* amorphous InGaZnO4 (cooled at 270 K/ps), O atom (bonded to 2 Ga and 1 Zn; 3.28 Å from the defect) at interstitial H (charge +1; as a hydroxyl; nearest metals Ga at 2.3 Å, Zn at 2.5 Å, Zn at 2.7 Å, In at 2.8 Å and In at 3.5 Å): DFT (r2SCAN) (remark: such values missed their lab check; a learned potential made the glass; includes a lasting rearrangement of the glass) ¹⁷O quadrupolar coupling constant C_Q 5.98 MHz, EFG asymmetry parameter η 0.63
* amorphous In-Ga-Zn oxide (In:Ga:Zn = 1:3:6), O atom (bonded to 2 In and 2 Zn; 2.83 Å from the defect) at an O vacancy (charge +2; the missing O was bonded to 4 Zn; nearest metals Zn at 2.2 Å, Zn at 2.3 Å, Zn at 2.5 Å, Zn at 2.6 Å and Zn at 2.7 Å): DFT (r2SCAN) (remark: such values missed their lab check; a learned potential made the glass) ¹⁷O quadrupolar coupling constant C_Q 2.54 MHz, EFG asymmetry parameter η 0.87
* amorphous indium gallium zinc oxide with an atomic ratio of In:Ga:Zn = 1:1:4, O atom (bonded to 2 In and 2 Zn; 2.65 Å from the defect) at an O vacancy holding two H (charge 0; as two H on metals; the missing O was bonded to 4 Zn; nearest metals Zn at 1.9 Å, Zn at 2.0 Å, Zn at 2.1 Å, Zn at 2.1 Å and Zn at 3.7 Å): LAK on r2SCAN geometries (remark: such values missed their lab check; a learned potential made the glass; includes a lasting rearrangement of the glass) ¹⁷O quadrupolar coupling constant C_Q -2.28 MHz
* amorphous indium gallium zinc oxide with an atomic ratio of In:Ga:Zn = 10:1:1, O atom (bonded to 3 In and 1 Zn; 3.58 Å from the defect) at an O vacancy holding one H (charge -1; as H on metal; the missing O was bonded to 2 In and 1 Ga; nearest metals Ga at 2.0 Å, In at 2.7 Å, In at 3.0 Å, In at 3.1 Å and In at 3.4 Å): LAK on r2SCAN geometries (remark: such values missed their lab check; a learned potential made the glass; it may ionize in a larger cell; metals trap two of the electrons, and in HSE06 such forms are almost never as stable as charge +1; includes a lasting rearrangement of the glass) ¹⁷O quadrupolar coupling constant C_Q 3.24 MHz
* amorphous indium gallium zinc oxide with an atomic ratio of In:Ga:Zn = 2:2:1, O atom (bonded to 3 In and 1 Ga; to 2 In and 1 Ga without the defect; 2.71 Å from the defect) at interstitial H (charge -1; as H on metal; nearest metals In at 1.9 Å, In at 2.0 Å, Ga at 2.8 Å, Ga at 3.0 Å and In at 3.3 Å): DFT (r2SCAN) (remark: such values missed their lab check; a learned potential made the glass; usually not the lowest form at this charge) ¹⁷O quadrupolar coupling constant C_Q -2.27 MHz, EFG asymmetry parameter η 0.88
* amorphous In2O3, O atom (bonded to 4 In; 3.97 Å from the defect) at interstitial H (charge -1; as a hydroxyl; nearest metals In at 2.7 Å, In at 2.8 Å, In at 2.9 Å, In at 3.0 Å and In at 3.1 Å): HSE06 on r2SCAN geometries (remark: such values missed their lab check; a learned potential made the glass; it may ionize in a larger cell; metals trap two of the electrons, and in HSE06 such forms are almost never as stable as charge +1) ¹⁷O quadrupolar coupling constant C_Q 3.30 MHz
* amorphous indium gallium zinc oxide with an atomic ratio of In:Ga:Zn = 3:1:2, O atom (bonded to 3 In and 1 Ga at 1.89 to 2.32 Å), sample 6, generated by quenching, no defect introduced: r2SCAN with semicore states (remark: such values missed their lab check; a learned potential made the glass) ¹⁷O quadrupolar coupling constant C_Q 1.61 MHz
* amorphous In-Ga-Zn oxide (In:Ga:Zn = 2:3:1), O atom (neighbours Ga at 1.79 Å (which has 4 O), Zn at 1.91 Å (4 O), In at 2.16 Å (4 O); 3.14 Å from the defect) at an O vacancy holding one H (charge -1; as H on metal; the missing O was bonded to 1 In and 2 Ga; nearest metals Ga at 1.8 Å, Ga at 1.8 Å, In at 2.1 Å, Ga at 3.6 Å and Ga at 3.6 Å): HSE06 on r2SCAN geometries (remark: such values missed their lab check; a learned potential made the glass; it may ionize in a larger cell; metals trap two of the electrons, and in HSE06 such forms are almost never as stable as charge +1) ¹⁷O quadrupolar coupling constant C_Q -4.05 MHz, EFG asymmetry parameter η 0.34
* amorphous In-Ga-Zn oxide (In:Ga:Zn = 3:1:1), O atom (bonded to 4 In; 2.81 Å from the defect) at interstitial H (charge -1; as H on metal; nearest metals In at 1.8 Å, In at 2.2 Å, Ga at 2.9 Å, In at 3.0 Å and Zn at 3.7 Å): LAK on r2SCAN geometries (remark: such values missed their lab check; a learned potential made the glass; usually not the lowest form at this charge; includes a lasting rearrangement of the glass) ¹⁷O quadrupolar coupling constant C_Q 3.70 MHz
* amorphous indium gallium zinc oxide with an atomic ratio of In:Ga:Zn = 1:1:2, O atom (bonded to 1 In, 1 Ga and 1 Zn; 3.31 Å from the defect) at interstitial H (charge -1; as H on metal; nearest metals Zn at 1.8 Å, In at 1.9 Å, Zn at 2.9 Å, Ga at 3.0 Å and Zn at 3.2 Å): LAK on r2SCAN geometries (remark: such values missed their lab check; a learned potential made the glass; usually not the lowest form at this charge) ¹⁷O quadrupolar coupling constant C_Q 4.57 MHz
* amorphous indium gallium zinc oxide with an atomic ratio of In:Ga:Zn = 1:2:1, O atom (bonded to 2 In and 2 Ga; 3.51 Å from the defect) at interstitial H (charge -1; as H on metal; nearest metals Zn at 1.6 Å, In at 1.9 Å, Ga at 2.8 Å, In at 2.9 Å and In at 2.9 Å): DFT (r2SCAN) (remark: such values missed their lab check; a learned potential made the glass; usually not the lowest form at this charge) ¹⁷O quadrupolar coupling constant C_Q 3.34 MHz, EFG asymmetry parameter η 0.54
* amorphous In-Zn-O with In:Zn = 1:3, O atom (bonded to 2 In and 2 Zn; 3.28 Å from the defect) at an O vacancy holding one H (charge +1; as H on metal; the missing O was bonded to 4 Zn; nearest metals Zn at 1.7 Å, Zn at 2.0 Å, Zn at 2.4 Å, Zn at 2.6 Å and Zn at 3.4 Å): LAK on r2SCAN geometries (remark: such values missed their lab check; a learned potential made the glass; includes a lasting rearrangement of the glass) ¹⁷O quadrupolar coupling constant C_Q 2.81 MHz
* amorphous indium gallium zinc oxide with an atomic ratio of In:Ga:Zn = 4:2:3, O atom (bonded to 1 In and 2 Ga at 1.82 to 2.39 Å), sample 4, generated by quenching, no defect introduced: HSE06 on r2SCAN geometries (remark: such values missed their lab check; a learned potential made the glass) ¹⁷O quadrupolar coupling constant C_Q -4.82 MHz
* amorphous indium gallium zinc oxide with an atomic ratio of In:Ga:Zn = 5:1:3, O atom (bonded to 2 In and 2 Zn; 3.32 Å from the defect) at an O vacancy (charge +2; the missing O was bonded to 2 In and 1 Zn; nearest metals Zn at 2.0 Å, In at 2.4 Å, In at 2.5 Å, In at 3.4 Å and In at 3.5 Å): DFT (r2SCAN) (remark: such values missed their lab check; a learned potential made the glass) ¹⁷O quadrupolar coupling constant C_Q -2.33 MHz, EFG asymmetry parameter η 0.62
* amorphous In-Zn oxide (In:Zn = 1:1), O atom (bonded to 1 In and 3 Zn; 2.56 Å from the defect) at interstitial H (charge -1; as H on metal; nearest metals Zn at 1.8 Å, In at 1.9 Å, Zn at 2.0 Å, Zn at 3.0 Å and In at 3.1 Å): DFT (r2SCAN) (remark: such values missed their lab check; a learned potential made the glass; it may ionize in a larger cell; usually not the lowest form at this charge; the sign means little, as η is near 1) ¹⁷O quadrupolar coupling constant C_Q -1.86 MHz, EFG asymmetry parameter η 0.93
* amorphous In-Ga-O with In:Ga = 1:1, O atom (bonded to 3 In; 3.00 Å from the defect) at interstitial H (charge +1; as a hydroxyl; nearest metals In at 2.6 Å, In at 2.7 Å, Ga at 2.8 Å, In at 2.8 Å and Ga at 2.9 Å): DFT (r2SCAN) (remark: such values missed their lab check; a learned potential made the glass) ¹⁷O quadrupolar coupling constant C_Q 4.24 MHz, EFG asymmetry parameter η 0.29
* amorphous indium gallium zinc oxide with an atomic ratio of In:Ga:Zn = 2:1:1, O atom (bonded to 3 In and 1 Ga at 1.91 to 2.51 Å), sample 2, generated by quenching, no defect introduced: r2SCAN with semicore states (remark: such values missed their lab check; a learned potential made the glass) ¹⁷O quadrupolar coupling constant C_Q -2.64 MHz
* amorphous indium gallium zinc oxide with an atomic ratio of In:Ga:Zn = 5:1:6, O atom (bonded to 2 In and 2 Zn; 3.52 Å from the defect) at an O vacancy (charge +2; the missing O was bonded to 3 In and 1 Zn; nearest metals In at 2.4 Å, In at 2.5 Å, Zn at 2.7 Å, In at 2.9 Å and Zn at 3.1 Å): LAK on r2SCAN geometries (remark: such values missed their lab check; a learned potential made the glass) ¹⁷O quadrupolar coupling constant C_Q 2.61 MHz
* amorphous indium gallium zinc oxide with an atomic ratio of In:Ga:Zn = 2:1:2, O atom (bonded to 3 Zn; 3.94 Å from the defect) at interstitial H (charge +1; as a hydroxyl; nearest metals In at 2.5 Å, Ga at 2.7 Å, In at 2.7 Å, In at 2.9 Å and Ga at 2.9 Å): HSE06 on r2SCAN geometries (remark: such values missed their lab check; a learned potential made the glass) ¹⁷O quadrupolar coupling constant C_Q 3.87 MHz
* amorphous indium gallium zinc oxide with an atomic ratio of In:Ga:Zn = 3:2:1, O atom (bonded to 2 In and 1 Ga; 3.47 Å from the defect) at an O vacancy (charge +2; the missing O was bonded to 3 In and 1 Ga; nearest metals Ga at 2.1 Å, In at 2.3 Å, In at 2.4 Å, In at 2.8 Å and Zn at 2.9 Å): DFT (r2SCAN) (remark: such values missed their lab check; a learned potential made the glass; includes a lasting rearrangement of the glass) ¹⁷O quadrupolar coupling constant C_Q 5.68 MHz, EFG asymmetry parameter η 0.46
* amorphous indium gallium zinc oxide with an atomic ratio of In:Ga:Zn = 4:1:1, O atom (bonded to 4 In; 3.23 Å from the defect) at interstitial H (charge -1; as a hydroxyl; nearest metals In at 2.4 Å, Zn at 2.5 Å, In at 2.5 Å, In at 2.8 Å and In at 2.9 Å): DFT (r2SCAN) (remark: such values missed their lab check; a learned potential made the glass; metals trap two of the electrons, and in HSE06 such forms are almost never as stable as charge +1; includes a lasting rearrangement of the glass) ¹⁷O quadrupolar coupling constant C_Q 1.11 MHz, EFG asymmetry parameter η 0.85
* amorphous In-Ga-Zn oxide (In:Ga:Zn = 1:3:2), O atom (bonded to 2 Ga and 1 Zn; 3.66 Å from the defect) at an O vacancy (charge +2; the missing O was bonded to 1 Ga and 2 Zn; nearest metals Zn at 2.4 Å, Zn at 2.6 Å, Ga at 2.8 Å, Ga at 3.4 Å and Ga at 3.4 Å): HSE06 on r2SCAN geometries (remark: such values missed their lab check; a learned potential made the glass) ¹⁷O quadrupolar coupling constant C_Q 6.13 MHz
* amorphous Ga-Zn-O with Ga:Zn = 1:2, O atom (bonded to 1 Ga and 3 Zn; 2.71 Å from the defect) at interstitial H (charge +1; as a hydroxyl; nearest metals Zn at 2.3 Å, Zn at 2.4 Å, Ga at 2.5 Å, Zn at 2.5 Å and Zn at 2.6 Å): HSE06 on r2SCAN geometries (remark: such values missed their lab check; a learned potential made the glass) ¹⁷O quadrupolar coupling constant C_Q 2.37 MHz